Simulation summary

| compound | space group | case | method | remark | result |
|---|---|---|---|---|---|
| single NH₃ molecule on a suspended graphene membrane with one hydrogen-passivated pore (ten atoms of two fused rings removed, 8 edge sites, one H per site) | - | - | HSE06-D3(BJ) on r²SCAN+rVV10 geometries | r2SCAN+rVV10 missed its lab check on the few such cases measured; partly strain, at r2SCAN+rVV10's lattice constant | energy relative to the free gas (at the transition state for passing through) 0.205 eV; barrier to pass through the sheet from its physisorption well 0.54 eV |
| α-cristobalite SiO₂(101) surface with 4.9 single silanol groups per nm² | - | surface O atom (bonded to Si, and to Zr of the adsorbate; 0.1 Å below the adsorbate-free surface's top heavy atom) beside reacted Zr(NEtMe)4 (turned into C12H34N4Zr (with H2 from the slab, on O)), at a coverage of 0.61/nm² | r²SCAN+rVV10 | other products may be lower | bond length O-Si 1.61 Å; bond length O-Zr (to the adsorbate) 1.99 Å |
| SiH₃(NiPr₂) on TiN(111) with the next N layer replaced by a full layer of O | - | coverage 1.08 per nm², reacted: its Si on 1 O, rearranged, and in the adsorbate 1 Si-H bond opened and 1 N-H bond formed | r²SCAN+rVV10 | not checked against measurements; an idealized termination; other products may be lower | reactive adsorption energy from the gas (negative if exothermic) -1.91 eV |
| 3C-SiC | F4̄3m, #216 | Oᵢ migration, path: the lowest for long-range travel, charge 0 | r2SCAN | depends on the cell's size; not checked against measurements | migration barrier at a hydrostatic volume change of -1.5% 2.854 eV; migration barrier at a hydrostatic volume change of +1.5% 2.828 eV; migration barrier at -2% biaxial strain in the (001) plane in the most favourable orientation 2.799 eV; migration barrier at +2% biaxial strain in the (001) plane in the most favourable orientation 2.779 eV; migration barrier at -1% strain under uniaxial stress along [110] in the most favourable orientation 2.848 eV; migration barrier at +1% strain under uniaxial stress along [110] in the most favourable orientation 2.874 eV |
| the gas-phase reaction GeFCl3 → GeFCl2 + Cl | - | - | ωB97M(2)//PBE0-D3(BJ) | - | bond dissociation enthalpy at 298 K 381.6 kJ/mol |
| gaseous ZrCl2(OtBu)⁻ | - | singlet, anion of: (tert-butoxo)dichlorozirconium | PBE0-D3(BJ)//ωB97X-D3(BJ) | - | electronic energy of the triplet relative to the singlet 0.09 eV |
| amorphous 4:2:3 indium-gallium-zinc oxide | - | O atom (bonded to 2 In, 1 Ga and 1 Zn; 3.90 Å from the defect) at an O vacancy holding two H (charge 0; as two H on metals; the missing O was bonded to 3 In; nearest metals In at 1.9 Å, In at 2.2 Å, In at 2.3 Å, Zn at 2.9 Å and Zn at 3.2 Å) | r2SCAN | such values missed their lab check; a learned potential made the glass | quadrupole coupling C_Q of ¹⁷O -3.04 MHz; field-gradient asymmetry η 0.42 |
| gaseous InCl2(dmae) | - | name: dichloro(2-dimethylaminoethoxo)indium | ωB97X-D3(BJ) | - | Hirshfeld charge on the In atom 0.59 e; Hirshfeld charge on each Cl atom -0.28 e; Hirshfeld charge on the 2-dimethylaminoethoxo ligand -0.02 e |
| Rh | Fm3̄m, #225 | isolated 0.76 nm thick (100) slab, slab of 4 atomic layers, ordered O adlayer (6.9 atoms/nm²) on the top surface | RPBE on rescaled r²SCAN geometries | this method missed its lab check on elements' work functions | work function (mean of the top and bottom faces) 5.13 eV |
| Ru2/H-Si(110), with one H on every top Si atom | - | lowest-energy configuration found, surface reaction allowed | r²SCAN+rVV10 | it reacts with the surface, and a lower structure may well be missing | shortest Ru-Ru distance within the cluster 2.80 Å; shortest distance to a surface H atom 1.59 Å; net Hirshfeld spin moment on the cluster 0.0 μB; adhesion energy against the free cluster frozen in this shape (positive if bound) 8.42 eV |
| intermetallic Hf₂Pd | I4/mmm, #139 | relaxed using the r2SCAN functional | r²SCAN + SOC + Boltzmann transport with a constant relaxation time | the same calculation in r2SCAN missed its lab check on Hall coefficients for a constant mean free path | ordinary weak-field Hall coefficient at 295 K (negative if electron-like) (field along a) 1.92 ×10⁻¹⁰ m³/C; ordinary weak-field Hall coefficient at 295 K (negative if electron-like) (field along c) -2.07 ×10⁻¹⁰ m³/C; ordinary weak-field Hall coefficient at 295 K (negative if electron-like) (averaged over directions) 0.591 ×10⁻¹⁰ m³/C |
| intermetallic Mo₃Al | Pm3̄n, #223 | isolated 0.75 nm thick (111) slab, 11-layer slab, Al-terminated on both sides | RPBE on rescaled r²SCAN geometries | this method missed its lab check on elements' work functions | work function 4.04 eV |
| gas-phase ion-pair formation e⁻ + HfCpBr3 → HfBr3⁺ + Cp⁻ + e⁻ | - | - | r²SCAN-D4//ωB97X-D3(BJ) | not checked against measurements | thermochemical threshold energy at 0 K 10.21 eV |
| gaseous SiH3(hfac)⁺ | - | doublet, in loosely held pieces, cation of: (hexafluoroacetylacetonato)silane | ωB97X-D3(BJ) | - | shortest Si-H distance 1.463 Å; shortest Si-O distance 1.710 Å |
| gaseous WF6 | - | from the crystal with space group Pnma, 4 formula units per primitive cell | rev-vdW-DF2 | - | dipole moment 0.00 D; lowest harmonic wavenumber 131 cm-1; mean W-F bond length 1.863 Å |
| Co on W's site in free-standing monolayer 2H-WSe2 | - | - | HSE06 | such sites, shapes and spins missed their lab check | net spin moment (charge -1) 4 μB; distance from the Co atom to its nearest neighbour, Se (charge -1) 2.53 Å; Bader charge of the Co atom (charge -1) 0.80 e; net spin moment (charge -2) 5 μB; distance from the Co atom to its nearest neighbour, Se (charge -2) 2.53 Å; Bader charge of the Co atom (charge -2) 0.83 e |
| the gas-phase dissociation Ni(CO)2(PF3) → Ni(CO)2 + PF3 | - | - | B2GP-PLYP-D3(BJ)//ωB97X-D3(BJ) | not checked against measurements | bond dissociation energy at 0 K 1.54 eV |
| CF₄ on the unhydroxylated, clean rutile TiO₂(110) slab | - | undissociated, 0.87 molecules/nm² | RPBE-D3//r²SCAN+rVV10 | not checked against measurements; depends on the slab's thickness | adsorption energy (negative if bound) -0.15 eV |
| HCl adsorbed on fluorinated monoclinic HfO₂(001) with 7.6 bridging F per nm² | - | coverage 0.95 per nm², reacted: split into Cl (on Hf) and H (on O), 1 Cl-H bond opened | ωB97M-V//r²SCAN+rVV10 | not checked against measurements; one of several forms of this termination; the surface is metastable, as it has a lower form | reactive adsorption energy from the gas (negative if exothermic) -1.47 eV |
| bare Ru(0001) slab | - | surface Ru atom (bonded to 9 Ru, and to W of the adsorbate; 0.1 Å above the adsorbate-free surface's top heavy atom; one of 2 alike) beside the adsorbed product of the step WF4* → WF3* + F* (earlier: WF6 dissociates at its bond to F, then the fragment gives F to the face), at a coverage of 0.99/nm² | r²SCAN+rVV10 | the product may have lower forms | shortest bond length Ru-Ru 2.59 Å; longest bond length Ru-Ru 2.94 Å; bond length Ru-W (to the adsorbate) 2.37 Å |
| regular Al-O bond near the interface of Al2O3 on Al0.25Ga0.75N(0001) | - | 1.6 Å into the amorphous Al2O3 from interface 1, the Ga face, (0001), of Al0.25Ga0.75N against Al2O3, total charge 0, reaction: Al-O + H2 → Al-H + H-O | HSE06 + transition-state theory with a kT/h prefactor | one path at one site in one model; not checked against measurements | log10 of the zero-point-corrected forward rate per second (at 125 °C) 8.8; log10 of the zero-point-corrected forward rate per second (at 400 °C) 10.7 |
| Cu(111) (clean surface) | - | reaction Ru(EtCp)2 → C14H17Ru* + H* (by C-H scission; Ru(EtCp)2 = bis(ethylcyclopentadienyl)ruthenium) at a full inhibitor layer of 1-hexyne (bound by BuCCH → C6H9* + ½ H2; 6.1 per nm²), less one molecule per cell,, 1.48 nm² periodic slab, gas held at 10 Pa | transition-state theory on optB88-vdW//r²SCAN+rVV10 | not checked against measurements; the inhibitors move aside, over an unknown barrier; with estimated vibrations | Arrhenius activation energy of the reaction from the adsorbed state (250 °C) 2.55 eV; log10 of the rate constant of the reaction from the adsorbed state in s⁻¹ (250 °C) -10.7; log10 of the reverse rate constant in s⁻¹ (250 °C) 6.7; log10 of the reaction probability per collision (250 °C) -20.4 |
| CH₂N(CH)CHC on δ-Ni₂Si(100), Ni-terminated, in the b < a < c axis setting | - | - | RPBE//rev-vdW-DF2 | the same calculation in rev-vdW-DF2 missed its lab check | formation energy (against CH4(g), NH3(g) and H2(g)) 8.10 eV |
| W(110) (clean surface) | - | Mo(CO)6 adsorbed on a full inhibitor layer of ethanethiol (bound by EtSH → C2H5S* + ½ H2; 6.1 per nm²), less one molecule per cell,, 1.48 nm² periodic slab, gas held at 10 Pa | transition-state theory on rev-vdW-DF2//r²SCAN+rVV10 | not checked against measurements; with estimated vibrations | log10 of the equilibrium fractional coverage by the intact molecule, ignoring reactions (250 °C) -11.3 |